Computed values

| formula | symmetry | case | functional | remark | surface energy [J/m²] | experiment |
|---|---|---|---|---|---|---|
| Ga2S3 | Imm2 | (100) face, 7.3 Å film | LDA | - | 0.59 | - |
| TiVSi4 | F222 | (110) face, 8.1 Å film | revPBE | doubtful: it includes the strain energy of another functional's geometry | 2.17 | - |
| CuPt-ordered GaAlAs2 | R3m | (11-20) surface, 8.0 Å film | revPBE+D3(BJ) | doubtful: it includes the strain energy of another functional's geometry | 1.00 | - |
| rock-salt NbC | Fm-3m | (001) surface, 11.2 Å film | PW91 | doubtful: it includes the strain energy of another functional's geometry | 1.42 | NbC (Fm-3m): mean surface energy 2.35 J/m² |
| YLuN2 | P4/mmm | (110) face, 7.1 Å film | WC | doubtful: it includes the strain energy of another functional's geometry | 1.17 | - |
| L10 FePt | - | (101) face, 8.7 Å film | PBEsol | - | 2.12 | - |
| SnGeSTe | R3m | (11-20) face, 8.3 Å film | PBE | doubtful: it includes the strain energy of another functional's geometry | 0.14 | - |
| BaNi2As2 | C2/m | (001) surface, 11.9 Å film | PBE | - | 0.59 | - |